Simulation summary

chalcopyrite BeSiAs$_{2}$ (space group I$\bar{4}$2d, no. 122)
functional: HSE06 with spin-orbit coupling where it matters, averaged at 300 K, over all directions
mean hole mass in HSE06: 0.38 mₑ

InGaS3 (space group P61)
functional: HSE06 with spin-orbit coupling where it matters, averaged at 300 K, over all directions
mean hole mass in HSE06: 3.03 mₑ

scheelite WSrO$_{4}$, carriers: holes
functional: HSE06 with spin-orbit coupling where it matters, averaged at 300 K, over all directions
mean hole mass in HSE06: 3.69 mₑ

Ga$_{2}$BaAs$_{2}$ (space group P2$_{1}$/c, no. 14)
functional: HSE06 with spin-orbit coupling where it matters, averaged at 300 K, over all directions
mean hole mass in HSE06: 0.59 mₑ

Cd$_{3}$PrP$_{3}$ (space group P6$_{3}$/mmc, no. 194)
functional: HSE06 with spin-orbit coupling where it matters, averaged at 300 K, over all directions
remark: without spin-orbit coupling
mean hole mass in HSE06: 0.42 mₑ

SnPtSe (space group P2$_{1}$3, no. 198)
functional: HSE06 with spin-orbit coupling where it matters, averaged at 300 K, over all directions
mean hole mass in HSE06: 0.30 mₑ

CdCu$_{2}$SiTe$_{2}$S$_{2}$ (space group C2, no. 5)
functional: HSE06 with spin-orbit coupling where it matters, averaged at 300 K, over all directions
mean hole mass in HSE06: 0.41 mₑ

ZrBaN$_{2}$ (space group P4/nmm, no. 129)
functional: HSE06 with spin-orbit coupling where it matters, averaged at 300 K, over all directions
mean hole mass in HSE06: 0.64 mₑ

YLaTe$_{3}$ (space group Fddd, no. 70), carriers: holes
functional: HSE06 with spin-orbit coupling where it matters, averaged at 300 K, over all directions
mean hole mass in HSE06: 0.47 mₑ